Within r²SCAN, Al_Zn at an (a+c)-type threading mixed dislocation in hexagonal zinc oxide in P6₃mc (b = 1/3⟨11-23⟩, line direction [0001], slip plane (11̄00), lowest-energy core found, one defect every 10.4 Å along the line) is found to have a distance from Al to its nearest atom (at the core, charge +1) of 1.74 Å, a Löwdin charge of Al (at the core, charge +1) of 1.04 e, a distance of its best site from the core's centre (charge +1) of 4.3 Å and an excess Voronoi volume of its best site in the clean core (charge +1) of -6.5 %.